Within r2SCAN, rhombohedral NaCdTeI (space group R3m, #160) is found to have a density of 5.032 g/cm³, a mean distance to the nearest neighbour of 3.009 Å, a lattice constant a of 4.484 Å, a lattice constant c of 22.17 Å and a mean distance from the Cd site to its 6 nearest neighbours of 3.148 Å.
Within r2SCAN, hexagonal intermetallic AlPdGa (space group P-6m2, #187) (remark: without LO-TO splitting) is found to have a highest zone-center phonon frequency of 230 cm⁻¹.
Within AM05, tetragonal Ba2TiS2Te2 (space group I4/mmm, #139) is found to have a density of states within about 0.2 eV of the Fermi level of 0.209 states/eV per atom.
trigonal cadmium mercury zinc sulfide (Cd3Hg2ZnS6) (space group P3m1, #156) was studied in PBEsol, where its computed smallest direct gap equals 0.293 eV.